Fe3Al, (110) film, about 8 Å thick, with Ru for the outermost Fe by DFT-r2SCAN -> density of states within about 0.2 eV of the Fermi level 0.803 states/eV per atom, spin polarisation near the Fermi level -16.72 %, largest spin moment on one atom 2.756 μB
(100) MnP-type PdSi surface, film 8.3 angstroms in thickness by DFT-PBEsol -> density of states within about 0.2 eV of the Fermi level 0.388 states/eV per atom